Computed values

Task: estimate the PBEsol ΔSCF on r2SCAN+rVV10 geometries result for dimerized Ge(100) (2×1) with a monolayer of Cl, one on each dimer atom (remark: a 3p hole stands in for the 3d one).
Answer: EB(Ge 3d5/2) (interior site ~6 Å deep, E_vac = 0, calibrated to one experimental line) 35.20 eV

Task: estimate the r2SCAN ΔSCF on r2SCAN+rVV10 geometries result for Cl-terminated Si0.5Ge0.5(100)-(2×1) (one Cl per dimer atom) (remark: one random arrangement of the alloy; a 3p hole stands in for the 3d one).
Answer: EB(Ge 3d5/2) (interior site ~6 Å deep, E_vac = 0, calibrated to one experimental line) 34.98 eV